Compound; Case; Method; Remark; Initial-state contribution to the O 1s binding energy shift from the average over O atoms in the defect-free film [eV]; Initial-state O 1s core-level shift (CLS) from the same atom's binding energy in the pristine structure [eV]
amorphous In-Ga oxide (In:Ga = 1:5); "O atom (bonded to 3 Ga; 3.23 Å from the defect) at interstitial H (charge -1; as a hydroxyl; nearest metals In at 2.5 Å, Ga at 2.6 Å, Ga at 2.6 Å, In at 3.0 Å and Ga at 3.2 Å)"; r2SCAN; "not checked against measurements; a learned potential made the glass; metals trap two of the electrons, and in HSE06 such forms are almost never as stable as charge +1; without the cell's charged background, about 0.2 eV higher per unit of positive charge; with the core hole its sign may differ"; -0.15; 0.05
amorphous Ga2O3; "O atom (bonded to 4 Ga; 2.42 Å from the defect) at interstitial H (charge -1; as a hydroxyl; nearest metals Ga at 2.3 Å, Ga at 2.5 Å, Ga at 2.7 Å, Ga at 2.8 Å and Ga at 3.0 Å)"; r2SCAN; "not checked against measurements; a learned potential made the glass; metals trap two of the electrons; includes a lasting rearrangement of the glass; without the cell's charged background, about 0.2 eV higher per unit of positive charge; with the core hole its sign may differ"; -0.37; -0.01